DFT results

| formula | space group | theory | elastic stiffness C11 [GPa] | elastic stiffness C12 [GPa] | elastic stiffness C13 [GPa] | elastic stiffness C33 [GPa] | elastic stiffness C44 [GPa] | elastic stiffness C66 [GPa] |
|---|---|---|---|---|---|---|---|---|
| Au4 In1 Mg1 Y2 | No. 123 | DFT-r2SCAN | 125 | 79.1 | 84.0 | 121 | 23.8 | 17.5 |